Simulation summary

With r2SCAN+rVV10//rev-vdW-DF2, we obtain for the reaction AlBr2I* → AlBr2* + I* on Al-terminated Al3Ta(110) (remark: the same calculation in rev-vdW-DF2 missed its lab check) an E$_{TS}$ − E$_{IS}$, with the adsorbed reactant as initial state of 0.42 eV and a transition-state energy referenced to the vapor-phase reactant of -2.21 eV. Calculations on the reaction Ta((CH3)3CN)* → TaN* + CH3C(CH3)CH3* on N-terminated ε-TaN(10-11) with optB88-vdW//rev-vdW-DF2 (remark: the same calculation in rev-vdW-DF2 missed its lab check; a lower path, on which other bonds change too, may exist; the barrier may be too low, as DFT didn't follow the whole path) yield an E$_{TS}$ − E$_{IS}$, with the adsorbed reactant as initial state of 1.31 eV. With r2SCAN+rVV10//rev-vdW-DF2, we obtain for H transfer from adsorbed cyclo[CH(SiH$_{3}$)CHCHCHCH] to the Si-terminated RhSi(011) surface (MnP type, indexed with b < a < c) to form adsorbed cyclo[CH(SiH$_{2}$)CHCHCHCH] (remark: the same calculation in rev-vdW-DF2 missed its lab check; a pose with a barely broken bond is lower; the barrier may be too low, as DFT didn't follow the whole path; it probably has a faster way to split) an E$_{TS}$ − E$_{IS}$, with the adsorbed reactant as initial state of 0.11 eV. With optB88-vdW//rev-vdW-DF2, we obtain for the reaction CH3CHCH2* → CH3CHCH* + H* on Rh(111) (remark: the same calculation in rev-vdW-DF2 missed its lab check) an E$_{TS}$ − E$_{IS}$, with the adsorbed reactant as initial state of 0.57 eV and a transition-state energy referenced to the vapor-phase reactant of -0.69 eV. Calculations on the reaction RuO3(OH)* → RuO3* + OH* on Ru(0001) with rev-vdW-DF2 (remark: this method missed its lab check) yield an E$_{TS}$ − E$_{IS}$, with the adsorbed reactant as initial state of 0.12 eV. Calculations on C$_{2}$H$_{6}$ dissociation (C$_{2}$H$_{6}$* → 2 CH$_{3}$*) on the Si termination of IrSi(011) (b < a < c setting) with RPBE//rev-vdW-DF2 (remark: the reactant is unbound in this method, so this means little) yield an E$_{TS}$ − E$_{IS}$, with the adsorbed reactant as initial state of 2.11 eV. Calculations on the surface dissociation step Ti(CH$_{3}$)(NH$_{3}$)Cl$_{3}$* + * → Ti(CH$_{3}$)(NH$_{2}$)Cl$_{3}$* + H* on N/Ti-terminated TiN(100) with r2SCAN+rVV10//rev-vdW-DF2 (remark: the same calculation in rev-vdW-DF2 missed its lab check) yield an E$_{TS}$ − E$_{IS}$, with the adsorbed reactant as initial state of 1.47 eV. Calculations on the reaction SiF2* → SiF* + F* on Si-terminated hexagonal MoSi2(10-11) with RPBE//rev-vdW-DF2 yield an E$_{TS}$ − E$_{IS}$, with the adsorbed reactant as initial state of 0.40 eV and a transition-state energy referenced to the vapor-phase reactant of -1.25 eV. Calculations on the reaction P2* → 2 P* on Al/Rh-terminated RhAl(110) with r2SCAN+rVV10//rev-vdW-DF2 (remark: the same calculation in rev-vdW-DF2 missed its lab check; an adsorbate's atoms are at most weakly bonded to each other) yield an E$_{TS}$ − E$_{IS}$, with the adsorbed reactant as initial state of 0.79 eV. Calculations on WOF$_{2}$* → WF$_{2}$* + O* on W(110) with rev-vdW-DF2 (remark: this method missed its lab check; the barrier may be too low, as DFT didn't follow the whole path) yield an E$_{TS}$ − E$_{IS}$, with the adsorbed reactant as initial state of 0.33 eV and a transition-state energy referenced to the vapor-phase reactant of -4.31 eV. With optB88-vdW//rev-vdW-DF2, we obtain for Pt(CH$_{2}$)(CH$_{3}$)(ads) → Pt(CH$_{3}$)(ads) + CH$_{2}$(ads) on Pt(111) (remark: the same calculation in rev-vdW-DF2 missed its lab check) an E$_{TS}$ − E$_{IS}$, with the adsorbed reactant as initial state of 0.77 eV. With RPBE//rev-vdW-DF2, we obtain for the Si(CH₃)₂* fragmentation step giving SiCH₃* + CH₃* on an Mo(110) slab an E$_{TS}$ − E$_{IS}$, with the adsorbed reactant as initial state of 0.28 eV. Calculations on the reaction ZrBr4* → ZrBr3* + Br* on Si-terminated ZrSi2(021) (axes c < a < b) with r2SCAN+rVV10//rev-vdW-DF2 (remark: the same calculation in rev-vdW-DF2 missed its lab check) yield an E$_{TS}$ − E$_{IS}$, with the adsorbed reactant as initial state of 0.23 eV and a transition-state energy referenced to the vapor-phase reactant of -1.50 eV. Calculations on the reaction CH3N* → CH2N* + H* on Ni-terminated δ-Ni2Si(100) (axes b < a < c) with RPBE//rev-vdW-DF2 yield an E$_{TS}$ − E$_{IS}$, with the adsorbed reactant as initial state of 0.83 eV. With RPBE//rev-vdW-DF2, we obtain for the reaction Mo(NH2)Br4* → Mo(NH)Br4* + H* on Mo/N-terminated β-Mo2N(001) an E$_{TS}$ − E$_{IS}$, with the adsorbed reactant as initial state of 1.39 eV. With r2SCAN+rVV10//rev-vdW-DF2, we obtain for loss of one H atom from adsorbed CHNH to the surface, forming CNH* and H*, on Si-terminated CoSi$_{2}$(111) (remark: the same calculation in rev-vdW-DF2 missed its lab check; the barrier may be too low, as DFT didn't follow the whole path) an E$_{TS}$ − E$_{IS}$, with the adsorbed reactant as initial state of 1.42 eV. Calculations on CH$_{2}$OH(a) → HCHO(a) + H(a) on the Si-terminated (112) face of the tetragonal polymorph of WSi$_{2}$ with r2SCAN+rVV10//rev-vdW-DF2 (remark: the same calculation in rev-vdW-DF2 missed its lab check) yield an E$_{TS}$ − E$_{IS}$, with the adsorbed reactant as initial state of 0.82 eV. Calculations on the reaction Al(N(CH3)2)2Cl* → Al(N(CH3)2)Cl* + N(CH3)2* on Al-terminated γ-TiAl(110) with optB88-vdW//rev-vdW-DF2 (remark: the same calculation in rev-vdW-DF2 missed its lab check) yield an E$_{TS}$ − E$_{IS}$, with the adsorbed reactant as initial state of 0.84 eV and a transition-state energy referenced to the vapor-phase reactant of -2.04 eV. Calculations on the reaction AlHCl* → AlH* + Cl* on Al/Co-terminated CoAl(110) with rev-vdW-DF2 (remark: this method missed its lab check) yield an E$_{TS}$ − E$_{IS}$, with the adsorbed reactant as initial state of 0.99 eV. With RPBE//rev-vdW-DF2, we obtain for the reaction Al(C2H5)(acac)* → Al(acac)* + C2H5* on Al/Ir-terminated IrAl(110) (acac: acetylacetonate) (remark: the top lies below the separated reactants or products) an E$_{TS}$ − E$_{IS}$, with the adsorbed reactant as initial state of -0.08 eV. With rev-vdW-DF2, we obtain for the dissociation of SiBr$_{2}$I* into SiBrI* and Br* on the Si-terminated TiSi(210) surface (lattice parameters b < c < a) (remark: this method missed its lab check; the saddle is mainly another motion than the bond's breaking) an E$_{TS}$ − E$_{IS}$, with the adsorbed reactant as initial state of 0.06 eV. Calculations on CH$_{3}$CH(CH)NC(CH$_{3}$)O* → CH$_{3}$CH(C)NC(CH$_{3}$)O* + H* on Co(0001) with r2SCAN+rVV10//rev-vdW-DF2 (remark: the same calculation in rev-vdW-DF2 missed its lab check) yield an E$_{TS}$ − E$_{IS}$, with the adsorbed reactant as initial state of 0.64 eV. With RPBE//rev-vdW-DF2, we obtain for CHNH$_{2}$* → NH$_{2}$* + CH* on Si-terminated C54-TiSi$_{2}$(111) an E$_{TS}$ − E$_{IS}$, with the adsorbed reactant as initial state of 1.13 eV. With rev-vdW-DF2, we obtain for surface decomposition of CH$_{3}$CH(CH$_{3}$)N* to CH$_{3}$C(CH$_{3}$)N* + H* on the Al termination of θ-CuAl$_{2}$(001) (remark: this method missed its lab check) an E$_{TS}$ − E$_{IS}$, with the adsorbed reactant as initial state of 1.02 eV.